Simulation summary

| compound | space group | functional | result |
|---|---|---|---|
| EuNiF$_5$ | C2/c | r2SCAN+U | Bader partial charge averaged over Eu sites 2.30 e; Bader partial charge averaged over Ni sites 1.53 e; Bader partial charge averaged over F sites -0.77 e |
| TlPt$_3$O$_4$ | Fm-3m | DFT-r2SCAN | calculated E$_g$ (direct) 1.81 eV; calculated band gap including spin-orbit coupling 0.94 eV |
| La$_2$Sc$_2$Ga$_2$O | I4/mmm | DFT-r2SCAN | electric field gradient V$_{zz}$ at O 1.04 ×10²¹ V/m²; electric field gradient asymmetry η at the oxygen nucleus 0.00; magnitude of e²qQ/h at the O site 0.645 MHz; maximum oxygen nuclear quadrupole resonance (NQR) frequency 0.193 MHz |
| BiCuO$_2$ | R-3m | DFT-r2SCAN | number of electrons in occupied 6s states per Bi atom 1.8; bismuth 6s band centre (filled states only, valence band top at zero) -9.45 eV; number of electrons in occupied 6p states per Bi atom 1.3; bismuth 6p band centre (filled states only, valence band top at zero) -4.91 eV; number of electrons in occupied 3d states per Cu atom 9.6; copper 3d band centre (filled states only, valence band top at zero) -1.45 eV |
| ScTe | Fm-3m | r2SCAN+rVV10 | spectral position of the reflectivity minimum 570 nm; reflectance at the dip minimum 9 % |
| CaPt2InSn | P21/m | DFT-r2SCAN | N(E$_F$) 0.43 per eV per atom |
| VSnSb | Fmmm | DFT-r2SCAN | ΔE$_f$ -0.12 eV per atom |
| Rb$_2$TiCl$_4$F$_2$ | C2/m | r2SCAN+rVV10 | splitting of the top two valence bands 0.30 eV |